In₄TeSe₂S (Cm, no. 8), under biaxial strain of -3% in the (100) plane by rVV10 → strain energy 12.47 meV/atom, half-trace of the in-plane stress tensor (compression negative) -2.228 GPa
zinc-blende magnesium selenide (F-43m, no. 216), under biaxial strain of -1.6% in the (001) plane by vdW-DF-C09 → strain energy 1.975 meV/atom, half-trace of the in-plane stress tensor (compression negative) -0.759 GPa
Ca2SnO4 (Pbam), -3% biaxial strain in the (001) plane by rigid-ion Morse (force field) → strain energy 19.19 meV/atom, half-trace of the in-plane stress tensor (compression negative) -7.966 GPa
CuC2NH2Br (P-1), -2.4% biaxial strain in the (010) plane by rVV10 → strain energy 1.048 meV/atom, half-trace of the in-plane stress tensor (compression negative) -0.511 GPa